Calculated properties

Q: What does r2SCAN give for Hf6MoSb2 in P-62m (remark: metallic, and in good metals electrons carry most of the heat)?
A: The bulk over shear modulus is 2.95, the longitudinal sound speed is 3.84 km/s, the transverse sound speed is 1.86 km/s, the mean sound speed is 2.09 km/s, the Debye temperature is 224 K and the minimum lattice thermal conductivity is 0.55 W/(m K).

Q: What does r2SCAN give for TbMoB4 in Pbam, no. 55?
A: The bulk over shear modulus is 1.11, the longitudinal sound speed is 7.95 km/s, the transverse sound speed is 5.09 km/s, the mean sound speed is 5.59 km/s, the Debye temperature is 757 K and the minimum lattice thermal conductivity is 2.1 W/(m K).

Task: estimate the r2SCAN result for Sc3Pd2Al in P4/mmm, no. 123 (remark: metallic, and in good metals electrons carry most of the heat).
Answer: bulk over shear modulus 3.59, longitudinal sound speed 4.75 km/s, transverse sound speed 2.14 km/s, mean sound speed 2.42 km/s, Debye temperature 272 K and minimum lattice thermal conductivity 0.72 W/(m K)

Task: estimate the r2SCAN result for ThSiO4 in I4_1/amd, no. 141.
Answer: bulk over shear modulus 2.91, longitudinal sound speed 6.23 km/s, transverse sound speed 3.02 km/s, mean sound speed 3.40 km/s, Debye temperature 425 K and minimum lattice thermal conductivity 1.2 W/(m K)